First-principles data

- TaV<sub>2</sub>Mn in Immm: DFT-PBEsol lowest optical phonon at the zone centre (negative if imaginary) 174.1 cm⁻¹
- LiNaGeF<sub>6</sub> in P312: PET-MAD-S 1.6 (machine-learned potential) lowest optical phonon at the zone centre (negative if imaginary) 130.5 cm⁻¹
- CaSn<sub>2</sub>Sb in P4/mmm, biaxially strained by -4.5% in the (001) plane, cell otherwise fixed: DFT-HSE06 lowest optical phonon at the zone centre (negative if imaginary) 64.26 cm⁻¹
- Ti<sub>4</sub>S<sub>2</sub>Se<sub>5</sub>Te in P3m1: r2SCAN+D3(BJ) lowest optical phonon at the zone centre (negative if imaginary) 20.41 cm⁻¹